compound & space group & system & theory & remark & result \\
\hline
gas-phase reaction Co(dmp)3 → Co(dmp)2 + dmp & - & dmp: 3-dimethylaminopropyl & a collision-limit estimate on ωB97M-V//PBE0-D3(BJ) & not checked against measurements; a ground state's spin is unsure; at the collision or kT/h limit & log10 of the upper-bound first-order rate constant (s⁻¹) in the high-pressure limit at 400 °C 13.1 \\
free-standing HfO$_2$ slab (parent phase: polar orthorhombic Pca21, orientation: (001), cation layers: 6) & - & polarization along c, 1×2 surface cell, positive and negative polar surfaces bearing 2 OH⁻ and 2 H⁺ respectively, In-doped (2 on Hf sites, with 1 O vacancy, per 52 Å² cell), dopants in the surface cation layer on the negative side & r2SCAN on r2SCAN+rVV10 geometries & the same calculation in r2SCAN+rVV10 missed its lab check & segregation energy from the film's middle (negative if favorable) -0.340 eV per In \\
hydroxylated monoclinic HfO2(-111), with 2.3 terminal OH and 2.3 bridging OH per nm² & - & Br atom (bonded to Hf) of intact adsorbed HfBr4, coverage 0.76 per nm² & HSE06 ΔSCF on r2SCAN+rVV10 geometries & its lab check passed, but had no case like this; at best metastable, as a reacted form is lower; a bond of the surface opens & E$_B$(Br 3d5/2) (adsorbate-free surface E$_{vac}$ = 0, calibrated to one experimental line) 73.57 eV \\
O substituting for Sn in free-standing monolayer SnO & - & - & r2SCAN+rVV10 & the same atoms are lower as another defect; such values missed their lab check & (0/+) CTL above the VBM -0.06 eV; (0/+) CTL below the CBM 3.48 eV; (+1/0) transition level referenced to vacuum -5.92 eV; (−/0) CTL above the VBM 1.10 eV; (−/0) CTL below the CBM 2.31 eV; (0/-1) transition level referenced to vacuum -4.75 eV \\
clean (110) face of InP & - & reaction Zn(CH3)2(g) → ZnCH3* + CH3* (dissociative adsorption; ZnCH3 goes to the P atom and CH3 to the In atom) at two top atoms that surface each other across a trough (bare In and bare P), in-plane supercell area 1.47 nm² & r2SCAN+rVV10 & - & q$_B$(reacting In, TS) 0.99 e; q$_B$(reacting P, TS) -0.96 e; q$_B$(reacting Zn, TS) 0.82 e; q$_B$(reacting C, TS) -0.53 e \\
Pd$_{13}$Ga$_5$ & No. 12 & r2SCAN-optimized geometry with lattice parameters b < c < a & DFT-HSE06 & - & ρλ (constant λ, from direction-averaged σ) 22.1 ×10⁻¹⁶ Ω m² \\
a single Cu adatom on one layer of pseudomorphic Cu on Co(0001) & - & - & r2SCAN+rVV10 & not checked against measurements; the added element's arrangement is assumed & lowest hopping diffusion barrier 0.045 eV \\
a-In–Ga–Zn–O with cation ratio In:Ga:Zn = 3:1:2 & - & O atom (bonded to 2 Ga and 1 Zn at 1.83 to 1.94 Å) (the higher in coupling of 2 such), defect-free quenched configuration #4 & HSE06 on r2SCAN geometries & such values missed their lab check; a learned potential made the glass & ¹⁷O NMR quadrupolar coupling parameter C_Q 5.83 MHz \\
isolated Cu adatom on Ru(0001) whose top layer contains Zr at a fraction of 1/4 & - & - & r2SCAN+rVV10 & this method missed its lab check on metal adatoms; the added element's arrangement is assumed & adsorption energy relative to the free atom (negative = bound) -3.991 eV \\
gaseous Ir(MeCp)(C2H4)2 & - & name: bis(ethylene)(methylcyclopentadienyl)iridium & ωB97M-V//ωB97X-D3(BJ) & the ion is at best metastable & C 2p character of the excess-electron orbital in the relaxed anion 50 %; Ir 5d character of the excess-electron orbital in the relaxed anion 38 %; excess-electron MO fraction outside the free atoms' occupied AO shells (optimized anion) 5 %; r$_{rms}$ (added-electron orbital, anion at its optimized geometry) 2.3 Å \\
pristine Rh(111) & - & Si atom (in Cl2Si; bonded to 2 Cl, and to 3 Rh of the surface) of reacted SiH2Cl2 (split into Cl2Si (on Rh) and 2 × H (on Rh)), coverage = 1.01/nm2 & r2SCAN ΔSCF on r2SCAN+rVV10 geometries & its lab check passed, but had no case like this; other products may be lower & Si 2p3/2 XPS peak position on a Fermi-referenced binding-energy scale calibrated with one measured line 100.42 eV \\
Ge(SiH$_3$)$_2$(OH)–SiH$_3$ + H2O (aqueous Ge–Si cleavage, SiGe cluster model) & - & neat H₂O, direct path not via an adduct, 3 added explicit H₂O & LC-ωPBE-D3(BJ)/SMD//B3LYP-D4 & this method missed its lab check; ωB97M-V's barriers for Ge and SiGe are far above those from measured etch rates & activation free energy at 25 °C (largest rise from the reactants or any earlier minimum) 174.6 kJ mol⁻¹; log10 of the Eyring rate constant per bond (s⁻¹) in pure water at 25 °C -17.8 \\
Si3Ge (P-4m2) with P on 12.5% of the Ge sites (1.5×10²¹ cm⁻³) & - & ordered alloy, periodic array of neutral dopants, at the undoped r2SCAN lattice, no spin-orbit coupling & LAK on r2SCAN geometries & the same calculation in HSE06 missed its lab check & calculated change in the gap between the host-like VBM and CBM on doping -0.024 eV \\
Cl-covered Si(100)-p(2×1) with all dimers doubly occupied (one Cl per dimer Si) & - & F atom (bonded to Hf; F-Hf 1.88 Å; one of 3 alike) of intact adsorbed HfF4, coverage = 0.85/nm2 & r2SCAN ΔSCF on r2SCAN+rVV10 geometries & not checked against measurements; at best metastable, as a reacted form is lower & F 1s core-level shift (CLS) from the line of F bound to Hf in gas-phase HfF$_4$ -2.15 eV; initial-state contribution to the F 1s core-level shift relative to F bonded to Hf in gas-phase HfF$_4$ -0.61 eV; final-state contribution to the F 1s core-level shift relative to F bonded to Hf in gas-phase HfF$_4$ -1.54 eV \\
H$_2$O* + Cl* → HCl* + OH* on the Si-terminated IrSi(011) surface (b < a < c) & - & - & r2SCAN+rVV10//rev-vdW-DF2 & the same calculation in rev-vdW-DF2 missed its lab check; only an estimate, as no saddle converged & activation barrier with respect to the separately adsorbed reactants 0.64 eV \\
antipolar Pbca phase of ZrO$_2$ with 3.12% of the cations replaced by Y, another 3.12% by Sc and 1.56% of the O atoms removed for charge compensation & - & cell and ions relaxed to zero stress, single Zr$_{30}$YScO$_{63}$ SQS cell & r2SCAN+rVV10 & - & average volume per cation 33.86 Å3 \\